First-principles data

With HSE06, we obtain for the potassium permanganate (0 0 1) surface (Pnma, orthorhombic) (thickness t = 7.4 Å) an electron affinity (EA) of 5.11 eV.

With r2SCAN, we obtain for the (110) surface of CdSnSb2 (I-42d) (13.8 Å film) an electron affinity (EA) of 4.39 eV.

With PBEsol, we obtain for the Pb3 S4 Se1 Sn2 (1 1 0) surface (I4mm, tetragonal) (thickness t = 11.7 Å) an electron affinity (EA) of 3.37 eV.

Calculations on the (110) surface of TlPbBr3 (Cmcm) (12.4 Å film) with HISS+SOC yield an electron affinity (EA) of 3.79 eV.

Calculations on a free-standing 2D crystal of ordered WSe0.5Te1.5 (Cm, monoclinic) (1L) with rVV10 (remark: doubtful) yield an electron affinity (EA) of 3.64 eV.

Calculations on the (0001) surface of YbAl2Ge2 (P-3m1) (6.7 Å film) with MGGAC (remark: 4f levels left out) yield an electron affinity (EA) of 3.82 eV.

Calculations on the lithium monoarsenide (1 0 0) surface (P2_1/c, monoclinic) (thickness t = 10.2 Å) with LDA yield an electron affinity (EA) of 3.22 eV.

Calculations on the nickel molybdate (1 1 0) surface (Cmcm, orthorhombic) (thickness t = 14.1 Å) with HSE06 yield an electron affinity (EA) of 3.28 eV.